First-principles data

C_Si at the (113) twin boundary in C54 TiSi₂, area per solute 0.72 nm², axis convention a < b < c by DFT-r2SCAN (remark: not checked against measurements; may depend strongly on the coverage; the fracture surfaces are metastable) => free-surface segregation energy from its most stable form, off the lattice sites beside an empty Si site, in bulk TiSi2 (negative if bound) (solute at its most stable site on either fracture surface) -2.57 eV